- SiH3SiH on Si-terminated C54-TiSi2(111): rev-vdW-DF2 Bader charge on the adsorbate (net) -0.08 e, ΔΦ (after minus before adsorption) at one adsorbate per 1.36 nm² -0.12 eV, maximum harmonic vibrational wavenumber of the adsorbate 2151 cm⁻¹
- BCl3 adsorbed on bare Pd(111), coverage 0.95 per nm², intact: r2SCAN+rVV10 Bader charge on the adsorbate (net, positive for electron loss) -0.17 e, adsorption-induced work function change -0.04 eV
- Cu(111) with adsorbed O2 and no other surface species or termination layer, undissociated, 1.14 molecules/nm²: r2SCAN+rVV10 Bader charge on the adsorbate (net, positive for electron loss) -1.12 e, adsorption-induced work function change 0.38 eV, absolute net spin population of the adsorbate from Hirshfeld analysis 0.00 μ_B
- Ni(CH2CHCH2) on the Ni/Si-terminated (111) surface of NiSi: rev-vdW-DF2 Bader charge on the adsorbate (net) -0.89 e, ΔΦ (after minus before adsorption) at one adsorbate per 1.16 nm² -0.48 eV, maximum harmonic vibrational wavenumber of the adsorbate 3096 cm⁻¹
- COOH on Rh(111): rev-vdW-DF2 Bader charge on the adsorbate (net) -0.24 e, ΔΦ (after minus before adsorption) at one adsorbate per 1.01 nm² 0.05 eV, maximum harmonic vibrational wavenumber of the adsorbate 3554 cm⁻¹
- 1,4-di-tert-butyl-1,4-diazabutadiene adsorbed on α-cristobalite SiO2(101) with 4.9 single silanols per nm², coverage 0.61 per nm², intact: r2SCAN+rVV10 Bader charge on the adsorbate (net, positive for electron loss) 0.11 e, change in vacuum level on adsorption -0.36 eV
- RuCl(CO) adsorbed on the (100) facet of RuAl with Al as the terminating layer: rev-vdW-DF2 Bader charge on the adsorbate (net) -2.12 e, ΔΦ (after minus before adsorption) at one adsorbate per 1.07 nm² 1.12 eV, maximum harmonic vibrational wavenumber of the adsorbate 1826 cm⁻¹
- Ti(HCl)CpN adsorbed on N/Ti-terminated TiN(100): rev-vdW-DF2 (remark: some starts fell apart, so it may be short-lived) Bader charge on the adsorbate (net) -0.14 e, ΔΦ (after minus before adsorption) at one adsorbate per 1.07 nm² 0.16 eV, maximum harmonic vibrational wavenumber of the adsorbate 3153 cm⁻¹
- aniline adsorbed on Ru(0001), with a full layer of H in fcc hollows, undissociated, 0.99 molecules/nm²: r2SCAN+rVV10 Bader charge on the adsorbate (net, positive for electron loss) 0.12 e, adsorption-induced work function change -0.26 eV
- CNH2 adsorbed on Si-terminated IrSi(011) (axes b < a < c): rev-vdW-DF2 Bader charge on the adsorbate (net) 0.00 e, ΔΦ (after minus before adsorption) at one adsorbate per 1.57 nm² -0.68 eV, maximum harmonic vibrational wavenumber of the adsorbate 3504 cm⁻¹
- CHF3 adsorbed on bare monoclinic ZrO2(-111), coverage 0.75 per nm², intact: r2SCAN+rVV10 Bader charge on the adsorbate (net, positive for electron loss) -0.03 e, change in vacuum level on adsorption -0.07 eV
- 1,3-dimethylimidazol-2-ylidene adsorbed on amorphous HfO2 with 6.7 OH per nm², undissociated, 0.84 molecules/nm²: r2SCAN+rVV10 (remark: one small patch, and a learned potential made the glass) Bader charge on the adsorbate (net, positive for electron loss) 0.08 e, change in vacuum level on adsorption -0.77 eV
- W(OH) adsorbed on the Si-terminated (112) surface of tetragonal WSi2: rev-vdW-DF2 Bader charge on the adsorbate (net) 0.14 e, ΔΦ (after minus before adsorption) at one adsorbate per 1.24 nm² -0.41 eV, maximum harmonic vibrational wavenumber of the adsorbate 3742 cm⁻¹
- CH3NCH on W(110): rev-vdW-DF2 Bader charge on the adsorbate (net) -1.07 e, ΔΦ (after minus before adsorption) at one adsorbate per 1.14 nm² -0.68 eV, maximum harmonic vibrational wavenumber of the adsorbate 3013 cm⁻¹
- HNMe2 adsorbed on bare In0.5Ga0.5As(110), undissociated, 0.69 molecules/nm²: r2SCAN+rVV10 (remark: the alloy is an ordered stand-in) Bader charge on the adsorbate (net, positive for electron loss) 0.09 e, change in vacuum level on adsorption -0.62 eV
- SiBr adsorbed on the (10-12) facet of TaSi2 with Si as the terminating layer: rev-vdW-DF2 Bader charge on the adsorbate (net) -0.34 e, ΔΦ (after minus before adsorption) at one adsorbate per 1.53 nm² 0.09 eV, maximum harmonic vibrational wavenumber of the adsorbate 437 cm⁻¹
- Mo((CH3)3CN)2(N(CH3)2)N adsorbed on Mo/N-terminated β-Mo2N(001): rev-vdW-DF2 (remark: the program warned about an electronic state) Bader charge on the adsorbate (net) -1.73 e, ΔΦ (after minus before adsorption) at one adsorbate per 1.62 nm² -0.63 eV, maximum harmonic vibrational wavenumber of the adsorbate 3078 cm⁻¹
- (2,4-dimethylpentadienyl)(ethylcyclopentadienyl)ruthenium adsorbed on 4H-SiC(0001), with one OH on each top Si atom, undissociated, 1.02 molecules/nm²: r2SCAN+rVV10 (remark: an idealized termination) Bader charge on the adsorbate (net, positive for electron loss) 0.02 e, change in vacuum level on adsorption -0.34 eV
- atomic N adsorbed on Si0.5Ge0.5(100), with OH on each dimer's Si and H on its Ge, on alternate sides of the row, coverage 0.82 per nm²: r2SCAN+rVV10 (remark: the gap nearly closes, so it's sensitive to the cell and method; one random arrangement of the alloy; a bond of the surface opens) Bader charge on the adsorbate (net, positive for electron loss) -2.02 e, change in vacuum level on adsorption 0.04 eV, absolute net spin population of the adsorbate from Hirshfeld analysis 0.35 μ_B
- Si2H6 adsorbed on β-Si3N4(0001) with 6.0 NH2 and 6.0 NH per nm², coverage 0.67 per nm², intact: r2SCAN+rVV10 (remark: some Bader basins are ill defined) Bader charge on the adsorbate (net, positive for electron loss) -0.02 e
- Hf(NMe2)4 adsorbed on Mo(110), with half a layer of O in threefold hollows (2×1), undissociated, 0.89 molecules/nm²: r2SCAN+rVV10 (remark: partly dissociated, with a bond stretched by over 18%; at best metastable, as a reacted form is lower in r2SCAN+rVV10) Bader charge on the adsorbate (net, positive for electron loss) 0.29 e, adsorption-induced work function change -1.43 eV
- OSiO adsorbed on the (111) facet of NiSi2 with Si as the terminating layer: rev-vdW-DF2 Bader charge on the adsorbate (net) -1.44 e, ΔΦ (after minus before adsorption) at one adsorbate per 1.15 nm² 0.18 eV, maximum harmonic vibrational wavenumber of the adsorbate 822 cm⁻¹
- Me-amd adsorbed on Sc/Si-terminated ScSi(010) (axes c < a < b), Me-amd: N,N'-dimethylacetamidinate: rev-vdW-DF2 (remark: the program warned about an electronic state) Bader charge on the adsorbate (net) -0.76 e, ΔΦ (after minus before adsorption) at one adsorbate per 1.16 nm² -0.41 eV, maximum harmonic vibrational wavenumber of the adsorbate 3075 cm⁻¹
- Co(Me-amd) adsorbed on Co/Si-terminated CoSi(100), Me-amd: N,N'-dimethylacetamidinate: rev-vdW-DF2 Bader charge on the adsorbate (net) -0.80 e, ΔΦ (after minus before adsorption) at one adsorbate per 1.17 nm² -1.30 eV, maximum harmonic vibrational wavenumber of the adsorbate 3064 cm⁻¹
- cyclo-[CCHCHCHCHCH] on Si-terminated Mo3Si(110): rev-vdW-DF2 Bader charge on the adsorbate (net) -0.84 e, ΔΦ (after minus before adsorption) at one adsorbate per 1.35 nm² -0.59 eV, maximum harmonic vibrational wavenumber of the adsorbate 3105 cm⁻¹
- MeNH2 adsorbed on bare Co(0001), undissociated, 1.19 molecules/nm²: r2SCAN+rVV10 Bader charge on the adsorbate (net, positive for electron loss) 0.08 e, adsorption-induced work function change -1.18 eV, absolute net spin population of the adsorbate from Hirshfeld analysis 0.04 μ_B
- CCHCH2CHC on Ir(111): rev-vdW-DF2 Bader charge on the adsorbate (net) -0.60 e, ΔΦ (after minus before adsorption) at one adsorbate per 1.03 nm² -0.88 eV, maximum harmonic vibrational wavenumber of the adsorbate 3033 cm⁻¹
- CH4 on a Ge(100)-(2×1) slab whose dimer atoms each carry one Cl, undissociated, 0.78 molecules/nm²: r2SCAN+rVV10 Bader charge on the adsorbate (net, positive for electron loss) 0.00 e, change in vacuum level on adsorption -0.01 eV
- SiH2OCH(CH2N(CH3)2)(CH3) adsorbate on the Ni(111) slab: rev-vdW-DF2 Bader charge on the adsorbate (net) 0.32 e, ΔΦ (after minus before adsorption) at one adsorbate per 0.85 nm² -1.45 eV, maximum harmonic vibrational wavenumber of the adsorbate 3031 cm⁻¹
- CHF3 on a Si(100)-(2×1) slab whose dimer atoms each carry one Cl, undissociated, 0.85 molecules/nm²: r2SCAN+rVV10 Bader charge on the adsorbate (net, positive for electron loss) -0.02 e, change in vacuum level on adsorption 0.42 eV
- acetylacetone (enol) adsorbed on GaN(0001), with OH on three in four of the top Ga atoms and H2O on the rest, undissociated, 0.95 molecules/nm²: r2SCAN+rVV10 (remark: the slab has an unscreened polarization field; the surface is metastable, as it has a lower form) Bader charge on the adsorbate (net, positive for electron loss) 0.01 e, change in vacuum level on adsorption -0.45 eV
- octafluorocyclobutane adsorbed on amorphous Al2O3 with 7.2 OH per nm², undissociated, 0.90 molecules/nm²: r2SCAN+rVV10 (remark: one small patch, and a learned potential made the glass; the surface is metastable, as it has a lower form; a bond of the surface opens) Bader charge on the adsorbate (net, positive for electron loss) -0.05 e, change in vacuum level on adsorption 0.04 eV